| Crystal | Space group | Case | Functional | Remark | Result |
|---|---|---|---|---|---|
| Rh3NiAl6 | P3m1 | (11-20) surface, 4.1 Å film | WC | - | N(E) within ~0.2 eV of E_F 0.720 states/eV per atom |
| trigonal Mg2CaS3 | P-3m1 | - | PBEsol | - | Debye temperature Θ_D from the average sound velocity 516.5 K |
| tetragonal PdMn2Hf3 (110) | P4/mmm | 4.5 Å film | PBEsol | - | net magnetic moment μ 0.49 μ_B/atom |
| monoclinic Hf3Ba3AsP5 | Cm | - | MS0 | doubtful: it includes the strain energy of another functional's geometry | heat of formation -1.17 eV per atom |
| tetragonal Al3Ni2Ru3Ti2 (110) | P4mm | 4.3 Å film | r2SCAN+rVV10 | - | N(E) within ~0.2 eV of E_F 0.694 states/eV per atom |
| orthorhombic MoW3C4 | Imm2 | - | WC | - | computed band gap E_g 0.00 eV |
| trigonal Fe5Si (11-20) | P-3m1 | 3.9 Å film | HSE12s | doubtful: it includes the strain energy of another functional's geometry | E_surf 1.67 J m⁻² |
| monoclinic Zr2HfN2O3 | Cm | neutral vacancy on the N sublattice (site 3 of 4), 32-atom cell, from the pure elements | r²SCAN | - | formation energy 4.74 eV |
| orthorhombic Ga8Co2Mn (110) | Cmmm | 12.8 Å film | PBEsol | - | net magnetic moment μ 0.18 μ_B/atom |
| monoclinic Ge2Sn4S4TeSe | Cm | - | r²SCAN | - | heat of formation -0.29 eV per atom |
| trigonal GaRbSbH | P3m1 | - | r2SCAN+D4 | - | computed E_g (direct) 1.036 eV |
| rhombohedral Zn2PdBa | R3m | - | r2SCAN+SOC | - | computed band gap E_g 0.00 eV |
| double perovskite NbAlSr2O6 | - | Te on the Al site, 1 in 4 | PBEsol+DMFT | - | largest paramagnetic-state d-shell local moment at long times 0.759 μB; maximum short-time (τ = 0) d-shell moment 1.512 μB |
| cubic ScRbCs2F6 (110) | Fm-3m | 9.9 Å film | r²SCAN | - | IP 7.55 eV |
| rhombohedral RhScSr3O6 | R-3c | Ag on the Sr site, 1 in 12 | MS-PBEl | - | net μ_spin per cell 0.999 μB; maximum local spin moment 0.157 μB |
| orthorhombic Hg4MgSeTe4 (010) | Imm2 | 6.8 Å film | LDA | - | IP 5.09 eV |
| tetragonal HgMnC4N4Se4 | I-4 | Ga on the C site, 1 in 8 | PBEsol | - | mean dopant–nearest-neighbour distance 1.866 Å; volumetric strain based on volume per atom -0.411 % |
| orthorhombic GaPd8Ge2 | Immm | - | PET-OMAD-S (machine-learned potential) | - | heat of formation -0.51 eV per atom |
| rhombohedral NiIrSr2 | R3m | neutral Sr self-interstitial, 28-atom cell | r²SCAN | - | greatest distance moved by any host atom 0.507 Å |
| monoclinic TaTe3 | P2_1/m | atomically thin sheet, 1 layer | HSE06+D3(BJ) | - | computed band gap E_g 0.00 eV |
| ordered inverse spinel TiZn2O4 | - | vanadium on the Ti site, 1 in 4 | PBEsol+U | - | net μ_spin per cell 1 μB; maximum local spin moment 0.994 μB |
| magnetite (Fe3O4) | - | Cl on the Fe site (4-fold site), 1 in 12 | AM05 | - | N(E) within ~0.4 eV of E_F 1.086 states/eV per atom; spin polarization P close to the Fermi level -24.18 %; net μ_spin per cell 43.76 μB; maximum local spin moment 3.831 μB |
| tetragonal Ti5Se4 | I4/m | Ru on the Ti site (7-fold site), 1 in 15 | MS-B86bl | - | N(E) within ~0.4 eV of E_F 0.669 states/eV per atom |
| rhombohedral AuBa2P | R-3m | neutral interstitial H atom, 28-atom cell, from the pure elements | PET-OMat-S (machine-learned potential) | - | formation energy -0.20 eV |
| orthorhombic Zn2MnN3 (100) | Cmc2_1 | 4.7 Å film | HSE03 | not the ground state | computed band gap E_g 1.10 eV |
| trigonal Pt2YBaP2 (11-20) | P-3m1 | 10.3 Å film | r2SCAN+D3(BJ)-ATM+SOC | - | E_vac − E_F 3.50 eV |
| Ni2Zr2Sb | - | thin (100)-oriented layer, about 10 Å thick (on the ordered crystal's own axes), with Cu for the outermost Ni | PBEsol | - | E_vac − E_F 3.81 eV |
| trigonal MoW3Ta2N6 | P3m1 | neutral vacancy on the N sublattice (next to 4 W), 48-atom cell, from the pure elements | WC | doubtful: it includes the strain energy of another functional's geometry | formation energy 1.77 eV |
| rhombohedral Ce2SeF4 | R-3m | - | SOGGA | - | net magnetic moment μ 0.29 μ_B/atom |
| orthorhombic perovskite InBiO3 (010) | Pna2_1 | 5.6 Å film | HSE06 | - | E_surf 0.52 J m⁻² |
| orthorhombic Ag2CaGeF8 | Cmmm | - | r²SCAN | doubtful | harmonic mean of the directional hole effective masses 6.009 mₑ |
| SrCa7 | Fm-3m | Ba substituting for Sr, 1 in 4 | r²SCAN | - | N(E) within ~0.4 eV of E_F 1.123 states/eV per atom |